compound & symmetry & case & functional & remark & result \\
\hline
YAl3N4 & Cm, No. 8 & C atom occupying a N lattice site (C_{N}) (site 3 of 8), 12.5% C & DFT (LDA) & - & net μ_spin per cell 1 μ_B; largest single-site spin moment (m_max) 0.650 μ_B \\
zinc-blende GaN & F-43m & neutral N interstitial, 32-atom cell & WC & - & net μ_spin per cell 1 μ_B; largest single-site spin moment (m_max) 0.386 μ_B \\
HfSeS & P3m1, No. 156 & Ga atom occupying a Hf lattice site (Ga_{Hf}) (site 1 of 2), 1 in 8 & vdW-DF-cx & doubtful & net μ_spin per cell 0.406 μ_B; largest single-site spin moment (m_max) 0.056 μ_B \\
wurtzite LiF & P63mc & S substituting for F, 1 in 18 & PBE+D3(BJ) & - & net μ_spin per cell 1 μ_B; largest single-site spin moment (m_max) 0.438 μ_B \\
Ruddlesden–Popper Ba3Zr2O7 & - & neutral Zr vacancy (V_{Zr}), 24-atom cell & r²SCAN+rVV10 & - & net μ_spin per cell 4 μ_B; largest single-site spin moment (m_max) 0.865 μ_B \\
Li2NbBiO6 & R3, No. 146 & Sn atom occupying a Bi lattice site (Sn_{Bi}), 1 in 4 & DFT-PBE & doubtful & net μ_spin per cell 0.966 μ_B \\
hexagonal perovskite RbNiCl3 & - & neutral Rb vacancy (V_{Rb}), 30-atom cell & DFT (LDA) & - & net μ_spin per cell 11 μ_B; largest single-site spin moment (m_max) 1.266 μ_B \\
Li3SrGaTe4 & P-43m, No. 215 & Hg atom occupying a Ga lattice site (Hg_{Ga}), 1 in 4 & PBE+U & doubtful & net μ_spin per cell 0.993 μ_B \\
ordered MoS1.5Se0.5 & P-3m1, No. 164 & Bi atom occupying a Se lattice site (Bi_{Se}), 1 in 6 & r²SCAN+D3(BJ) & doubtful: the moment doesn't fit the electron count, so bands are partly filled on this k-mesh & net μ_spin per cell 0.503 μ_B; largest single-site spin moment (m_max) 0.084 μ_B \\
ordered Si0.5Ge2.5N4 & Pm, No. 6 & neutral N vacancy (V_{N}) (site 4 of 8), 28-atom cell & DFT-PBEsol & doubtful: the moment doesn't fit the electron count, so bands are partly filled on this k-mesh & net μ_spin per cell 0.510 μ_B; largest single-site spin moment (m_max) 0.078 μ_B \\
MgSeO4 & Cmcm, No. 63 & vanadium atom occupying a Se lattice site, 1 in 6 & DFT-PBE & - & net μ_spin per cell 1 μ_B; largest single-site spin moment (m_max) 0.168 μ_B \\
Na2Cu2TeO6 & C2/m, No. 12 & neutral Na-on-Cu antisite (Na_{Cu}), 33-atom cell & DFT (r2SCAN) & - & net μ_spin per cell 0.000 μ_B; largest single-site spin moment (m_max) 0.648 μ_B \\
ordered YSc1.5In0.5N3 & Pm, No. 6 & neutral Sc vacancy (V_{Sc}) (site 3 of 3), 36-atom cell & DFT (r2SCAN) & doubtful: the moment doesn't fit the electron count, so bands are partly filled on this k-mesh & net μ_spin per cell 1.96 μ_B; largest single-site spin moment (m_max) 0.229 μ_B \\
In3P2As & C222 & neutral P vacancy (site 1 of 3), 24-atom cell & HSEsol & doubtful & net μ_spin per cell 0.500 μ_B; largest single-site spin moment (m_max) 0.056 μ_B \\
ScZnInO4 & R3m & neutral In vacancy, 28-atom cell & DFT (r2SCAN) & - & net μ_spin per cell 3.001 μ_B; largest single-site spin moment (m_max) 0.535 μ_B \\
ordered Zr0.5Ti0.5S2 & Pmmn, No. 59 & Bi atom occupying a Ti lattice site (Bi_{Ti}), 1 in 4 & DFT-PBE & doubtful & net μ_spin per cell 0.363 μ_B; largest single-site spin moment (m_max) 0.052 μ_B \\